Calculated properties

[harmonic transition-state theory on optB88-vdW//rev-vdW-DF2] reaction Ti(CH3CH(CH3)O)4* → Ti(CH3CH(CH3)O)3(CH3C(CH3)O)* + H* on Si-terminated C54-TiSi2(111) precovered with 7.7 Cl per nm², 1.82 nm² cell (remark: the same calculation in rev-vdW-DF2 missed its lab check on clean surfaces' barriers; the surface itself rearranges; an adsorbed state may be short-lived; the layer rearranges into a higher form than its reference, and a lower one may exist; may include a further rebuilding of the surface; may be too fast, as any rise to the separated fragments isn't counted): log10 of the forward rate constant in s⁻¹ (200 °C) = -3.1, log10 of the forward rate constant in s⁻¹ (300 °C) = -0.7, log10 of the forward rate constant in s⁻¹ (400 °C) = 0.9
[HSE06 ΔSCF on r2SCAN geometries] amorphous 3:2:1 indium-gallium-zinc oxide, O atom (of a hydroxyl; neighbours Ga at 1.89 Å (which has 4 O), In at 2.22 Å (6 O); H at 0.970 Å; 0.97 Å from the defect) at an O vacancy holding two H (charge +2; as one H on metal and a hydroxyl; the missing O was bonded to 1 In, 1 Ga and 1 Zn; nearest metals Zn at 1.9 Å, Ga at 1.9 Å, In at 2.3 Å, Ga at 3.3 Å and In at 3.7 Å) (remark: a learned potential made the glass; without the cell's charged background, about 0.2 eV higher per unit of positive charge): core-level O 1s binding-energy shift (relative to its element's mean in the defect-free film) = 1.95 eV
[PBE0-D3(BJ) on r2SCAN+rVV10 geometries] vitreous GeS2, reaction S-S + H2 → S-H + H-S of one molecule with one S-S bond, at one 2.06 Å bond picked for a low transition state, for a low product and as typical, with the attacked S bonded to 1 S and 1 Ge, and the leaving S to 1 S and 1 Ge at an angle of 101° to the bond (remark: barely checked against measurements; a learned potential made the glass; other bonds change too; probably about 0.2 eV too low, to judge by coupled cluster on molecules): transition-state energy (relative to the free gas and the empty glass) = 2.09 eV, activation barrier (from the molecule's lowest state beside the bond) = 2.24 eV
[PBEsol on HSE06 geometries] monoclinic HfO2 (P21/c), C on O's site next to Sc on Hf's site, charge +1, spin 1, on the O site with 3 Hf at a mean 2.08 Å, about C1 symmetry, nucleus: C with 1 O at 1.32 Å, 1 Sc at 2.31 Å and 2 Hf at 2.45 to 2.46 Å, part of the defect and with the most spin (remark: the ground state is unsure): isotropic ¹³C hyperfine coupling a = 41.4 MHz, axial ¹³C hyperfine coupling b (A∥ = a + 2b) = -27.4 MHz, net spin on the atom (in its Voronoi cell) = 1.108 electrons
[LAK on r2SCAN geometries] amorphous 1:2:1 indium-gallium-zinc oxide, O atom (bonded to 3 In and 1 Zn; 2.81 Å from the defect) at an O vacancy holding two H (charge 0; as two H on metals; the missing O was bonded to 2 Ga and 1 Zn; nearest metals Zn at 1.7 Å, Ga at 1.9 Å, Ga at 2.1 Å, Ga at 3.1 Å and Zn at 3.3 Å) (remark: such values missed their lab check; a learned potential made the glass): quadrupole coupling C_Q of ¹⁷O = 2.21 MHz
[HSE06-D3(BJ) on r2SCAN+rVV10 geometries] one S atom on free-standing monolayer h-BN with a four-atom hole (one B and its three neighbours), where it lands (remark: bonds of the sheet break open): theoretical gap between the filled and empty levels at Γ (in a periodic sheet of 68 atoms) = 4.45 eV
[optB86b-vdW on r2SCAN geometries] molybdenum disilicide (MoSi2) (I4/mmm), point defect Rh_Si, rich limits set by the pure elements or spontaneous vacancies, ignoring other compounds (remark: not checked against measurements; may not be converged with the cell's size): solution energy (Mo-rich, Rh from bulk Rh) = 1.76 eV, solution energy (Si-rich, Rh from bulk Rh) = 2.45 eV
[DD-RSH-CAM] YAl3N4 (Cm), Bi on Y's site, an ordered alloy: zero phonon line (hole capture at charge +1) = 2.25 eV, relaxation energy (hole capture at charge +1) = 0.74 eV, mean phonon energy (hole capture at charge +1) = 71 meV, lower bound on the Huang Rhys factor (hole capture at charge +1) = 10.4, classical barrier to nonradiative capture (hole capture at charge +1) = 0.77 eV, emission peak if radiative (hole capture at charge +1) = 1.51 eV
[ωB97M-V/SMD//B3LYP-D4] aqueous cleavage of the Ga-O bond of Ga(OH)2(H2O)-OGa(OH)2(H2O) (a cluster model of Ga2O3) by oxalic acid, 3 further explicit waters, etchant at 1 mol/L, a path on which the metal first binds the new group (remark: this method missed its lab check; no saddle was found, so a constrained structure stands in for it; includes the metal's uptake of water; the metal may hold too few waters; forms with a further bridge, which can be much lower, were left out): electronic energy of the second transition state relative to the separated reactants (Ga-O forms) = -124.1 kJ/mol
[rev-vdW-DF2] CH3C(CH2)N adsorbed on the Al-terminated NiAl(100) surface: shortest bond from adsorbate C to surface Al = 2.12 Å, shortest bond from adsorbate N to surface Al = 1.94 Å, C-H bond length within the adsorbate = 1.10 Å, longest C-C bond length within the adsorbate = 1.50 Å, C-N bond length within the adsorbate = 1.32 Å
[HSE06] α-Al2O3 (R-3c), C on O's site next to Ga on Al's site, charge +1, spin 1/2, about C1 symmetry, nucleus: O with 4 Al at 1.85 to 2.17 Å, 2.5 Å from the atom with the most spin (remark: this charge is never the stable one): principal ¹⁷O hyperfine value (smallest in size) = -18.0 MHz, principal ¹⁷O hyperfine value (middle in size) = -18.1 MHz, principal ¹⁷O hyperfine value (largest in size) = -47.3 MHz, core-polarization part of the isotropic ¹⁷O hyperfine coupling = 7.50 MHz
[LAK on r2SCAN geometries] amorphous In-Ga oxide (In:Ga = 2:1), In atom (bonded to 6 O; 2.96 Å from the defect) at interstitial H (charge +1; as a hydroxyl; nearest metals In at 2.5 Å, In at 2.5 Å, In at 2.8 Å, In at 3.0 Å and In at 3.1 Å) (remark: such values missed their lab check, which had only other elements; a learned potential made the glass): quadrupole coupling C_Q of ¹¹⁵In = -90 MHz
[r2SCAN] amorphous 10:1:1 indium-gallium-zinc oxide, O atom (bonded to 2 In and 1 Ga; 2.61 Å from the defect) at interstitial H (charge -1; as H on metal; nearest metals In at 1.8 Å, Zn at 2.2 Å, In at 2.8 Å, In at 3.2 Å and In at 3.2 Å) (remark: such values missed their lab check; a learned potential made the glass; usually not the lowest form at this charge; includes a lasting rearrangement of the glass): quadrupole coupling C_Q of ¹⁷O = 5.07 MHz, field-gradient asymmetry η = 0.02
[rev-vdW-DF2] Al(CH3O)I2 adsorbed on Al-terminated D023-ZrAl3(110) (remark: this method missed its lab check): adsorption energy (negative if bound) = -3.06 eV, formation energy (against Al(s), CH4(g), H2O(g), HI(g) and H2(g)) = -4.48 eV
[rev-vdW-DF2] otherwise H-covered Si(110), band of the bend of GeH bonded to Ge and two Si (2 modes per cell) at the reacting site before the step CH3* + H* → CH4(g) (at two bonded surface atoms (Ge-CH3 and Ge-H)), 1.3 nm² cell: harmonic wavenumber (intensity-weighted mean) = 554 cm-1
[LAK on r2SCAN geometries] amorphous Ga-Zn mixed oxide with a molar Ga-to-Zn ratio of 1:1, O atom (bonded to 1 Ga and 3 Zn at 1.88 to 2.10 Å), defect-free, quenched sample 4 (remark: such values missed their lab check; a learned potential made the glass): quadrupole coupling C_Q of ¹⁷O = 1.85 MHz
[ωB97M-V/SMD//B3LYP-D4 with no outer waters] [NbO(C6H5O2)(OH)2(H2O)](aq) + C6H6O2(aq) = [Nb(C6H4O2)(C6H5O2)(OH)2(H2O)](aq) + H2O, ligand, in any protonation state: catecholate (remark: not checked against measurements, and ωB97M-V/SMD's mean absolute error on binding constants is 9.3 log units): log10 of the equilibrium constant at 25 °C = 1.1, standard Gibbs energy of reaction at 25 °C = -6.1 kJ/mol
[r2SCAN+rVV10//rev-vdW-DF2] CHCHCCHCCH* → CHCHCCHCC* + H* on Ir(100) (remark: the same calculation in rev-vdW-DF2 missed its lab check): activation barrier from the adsorbed reactant = 0.92 eV
[r2SCAN] amorphous InGaZnO4 with a low mass density of 5.24 g cm⁻³, Ga atom (bonded to 4 O; to 5 O without the defect; 2.35 Å from the defect) at an O vacancy (charge +2; the missing O was bonded to 1 In, 1 Ga and 1 Zn; nearest metals Ga at 2.4 Å, In at 2.5 Å, Zn at 2.6 Å, Ga at 2.8 Å and Zn at 3.3 Å) (remark: not checked against measurements; a learned potential made the glass; without the cell's charged background, about 0.2 eV higher per unit of positive charge; with the core hole its sign may differ): initial-state Ga 1s binding-energy shift (relative to its element's mean in the defect-free film) = 0.16 eV, initial-state Ga 1s binding-energy shift (relative to the same atom without the defect) = 0.25 eV
[r2SCAN] AlSb (F-43m) with O on 3.12% of the Sb sites (5.4×10²⁰ cm⁻³), periodic array of neutral dopants, at the undoped r2SCAN+rVV10 lattice, site symmetry 3m, no spin-orbit coupling (remark: not checked against measurements): theoretical mean energy of the lowest majority-spin impurity band in the gap (above the valence band edge) = 0.32 eV, theoretical bottom of the lowest majority-spin impurity band in the gap (above the valence band edge) = 0.10 eV, theoretical top of the lowest majority-spin impurity band in the gap (above the valence band edge) = 0.38 eV, filling of the lowest majority-spin impurity band in the gap = 99 %, share on O of the lowest majority-spin impurity band in the gap = 6 %, share on O's neighbors of the lowest majority-spin impurity band in the gap = 25 %
[r2SCAN+rVV10] polar orthorhombic (Pca21) Hf0.75Zr0.25O2 with Ca on 3.12% of the cation sites and compensating vacancies on 1.56% of the O sites, stress-free, one quasi-random Hf23Zr8CaO63 cell, single domain, axis 1 the long one and 3 along the polarization as counted from fluorite: clamped-ion piezoelectric constant e33 = 0.59 C/m², internal-strain part of the piezoelectric constant e33 = -1.95 C/m², clamped-ion elastic constant C33 = 436 GPa
[DD-r2SCAN + one-dimensional multiphonon theory with HSE06 coupling] tetragonal rutile tin dioxide, point defect Tc_Sn, net spin 2 μB at charge +1 and 3 μB at charge 0 (remark: other routes probably dominate; such values missed their lab check badly, and real capture can be far faster): direct multiphonon capture cross-section at 300 K (electron capture at charge +1) = 9.7e-22 cm²
[r2SCAN+rVV10] bare bixbyite In2O3(111), band of the In-O stretch of O bonded to Hf and three In (mixed with the In-O stretch of O bonded to Hf and two In; symmetric Hf-Cl stretch of Cl bonded to Hf; one mode per cell) at the reacting site after the step HfCl4 → HfCl3* + Cl*, 1.8 nm² cell (remark: such values missed their lab check in r2SCAN+rVV10; the product may have lower forms; less sure, as it couples to atoms that were held): harmonic wavenumber = 373 cm-1
[r2SCAN ΔSCF on r2SCAN+rVV10 geometries] bare Cu(111), C atom (in CH3; bonded to 3 H, and to 3 Cu of the surface) of the adsorbed product of the step NMe2* → NMe* + CH3* (earlier: NMe2 is adsorbed alone), coverage 1.14 per nm² (remark: not checked against measurements; the product may have lower forms): core-level C 1s binding-energy shift (relative to C bonded to 3 H and N in gaseous HNMe2, after adding the adsorbate-free surface's work function) = -2.87 eV, initial-state part of the C 1s shift (relative to C bonded to 3 H and N in gaseous HNMe2, after adding the adsorbate-free surface's work function) = 0.87 eV, final-state (screening) part of the C 1s shift (relative to C bonded to 3 H and N in gaseous HNMe2, after adding the adsorbate-free surface's work function) = -3.74 eV
[HSE06] β-silicon nitride, Hf_Si-V_N pair, charge 0, spin 1/2, on the N site with 3 Si at a mean 1.73 Å, about Cs symmetry: net spin on all the Hf atoms = 0.27 electrons, net spin on all the N atoms = 0.28 electrons, net spin on all the Si atoms = 0.45 electrons
[PW6B95-D3(BJ)//ωB97X-D3(BJ)] gas-phase protolysis Ir(MeCp)(cod) + N2H4 → Ir(NH2NH)(cod) + MeCpH, MeCpH: 1-methylcyclopentadiene, cod: 1,5-cyclooctadiene (remark: the same calculation in ωB97M-V missed its lab check on transition metals' reaction enthalpies): reaction enthalpy at 298 K = 145.8 kJ/mol
[r2SCAN] 2H-MoS2 (P63/mmc), N on S's site next to Re on Mo's site, 2H polytype, at the measured lattice, charge 0, Cs symmetry, local vibrational mode: the 2nd highest of 4: share of the mode's kinetic energy (on the defect's N) = 0.92, share of the mode's kinetic energy (on a Mo 2.03 Å from the defect's N, the higher in share of 2 such) = 0.03, share of the mode's kinetic energy (on a Mo 2.03 Å from the defect's N, the lower in share of 2 such) = 0.02, angle of the motion from the c axis (for the defect's N) = 74 degrees
[LAK ΔSCF on r2SCAN geometries] amorphous In-Zn mixed oxide with a molar In-to-Zn ratio of 1:2, Zn atom (neighbours O at 1.99, 2.00, 2.04, 2.10 and 2.29 Å; nearest metal Zn at 2.57 Å), defect-free, quenched sample 6 (remark: not checked against measurements; a learned potential made the glass): core-level Zn 2p binding-energy shift (relative to its element's mean in the defect-free film) = 0.00 eV
[r2SCAN] amorphous In-Ga mixed oxide with a molar In-to-Ga ratio of 1:5, O atom (bonded to 3 Ga; 3.22 Å from the defect) at an O vacancy (charge +2; the missing O was bonded to 3 Ga; nearest metals Ga at 1.6 Å, Ga at 2.4 Å, Ga at 3.1 Å, In at 3.3 Å and Ga at 3.6 Å) (remark: such values missed their lab check; a learned potential made the glass; includes a lasting rearrangement of the glass): quadrupole coupling C_Q of ¹⁷O = 5.07 MHz, field-gradient asymmetry η = 0.80
[LAK on r2SCAN+rVV10 geometries] 2H-MoTe2:Br (P63/mmc, [Br] = 5.4×10²⁰ cm⁻³, 2.08% of Te sites), bulk layered crystal, periodic array of neutral dopants, at the undoped r2SCAN+rVV10 lattice, site symmetry m, no spin-orbit coupling (remark: not checked against measurements; another form is close in energy, and other methods may prefer it): shift on doping of the lowest level into which the valence band edge splits (minority spin) = -0.028 eV, spectral weight of the lowest level into which the valence band edge splits (minority spin) = 68 %, shift on doping of the second-lowest level into which the valence band edge splits (minority spin) = 0.022 eV, spectral weight of the second-lowest level into which the valence band edge splits (minority spin) = 27 %
[HISS] N vacancy with 2 H atoms added near the interface between Al2O3 and GaN(0001), 1.5 Å into the GaN from interface 1, the Ga face, (0001), of GaN against Al2O3 (remark: one site in one model; the defect moves or rebonds away from this site; includes a wider rearrangement of the stack; the passivant doesn't stay bonded at the defect; its depth differs with its charge; not checked against measurements): binding energy (positive if bound) relative to 2 free H atoms (charge +3 before and after) = 3.65 eV, binding energy (positive if bound) relative to 2 free H atoms (Fermi level at the VBM of GaN) = 7.46 eV, binding energy (positive if bound) relative to 2 free H atoms (Fermi level at mid-gap of GaN) = 3.65 eV
[binary-encounter-Bethe (BEB) theory on G0W0 levels//ωB97X-D3(BJ)] gaseous Ge(SiH3)4, name: tetrakis(silyl)germane (remark: not checked against measurements): total electron-impact ionization cross section at 70 eV = 22.7 Å², total electron-impact ionization cross section at 100 eV = 20.7 Å², total electron-impact ionization cross section at 200 eV = 15.0 Å², total electron-impact ionization cross section at 500 eV = 8.19 Å², total electron-impact ionization cross section at 1000 eV = 4.81 Å²